According to rev-vdW-DF2, CH3C(C)C(C)CH3* + O* → CH3C(C)C(C)CH2* + OH* on Ru(0001) has a transition-state C–H bond length for the bond being broken of 1.45 angstrom, a H-O bond length in the transition state (forming bond) of 1.19 angstrom, a magnitude of the imaginary frequency at the transition state in the rigid-slab approximation of 1272 cm^-1, a total net Bader charge of the adsorbed species in the TS geometry of -1.56 e and a ΔE_ZPE‡ for the forward reaction of -0.14 eV. At the rev-vdW-DF2 level, the reaction Ti(CH3)2Cp2* → Ti(cyclo[CCHCHCHCH])(CH3)2(Cp)* + H* on Al-terminated Al3Ti(110) precovered with 2.7 CH3CH(CH2)CH3 per nm² (1.87 nm² cell) (remark: the barrier may be too high, as the path starts above the reactants' lowest state) shows a transition-state C–H bond length for the bond being broken of 1.21 angstrom, a magnitude of the imaginary frequency at the transition state in the rigid-slab approximation of 123 cm^-1, a total net Bader charge of the adsorbed species in the TS geometry of -0.76 e and a ΔE_ZPE‡ for the forward reaction of -0.14 eV.